At the PBEsol level, SnHfSi<sub>2</sub>O<sub>8</sub> (No. 71) shows an average volume per atom of 10.1 Å3/atom.
At the PW91 level, NbTaAsP (No. 44) (+2% uniaxial strain along [100], other dimensions held) shows an average Fermi velocity of 3.127 10⁵ m/s.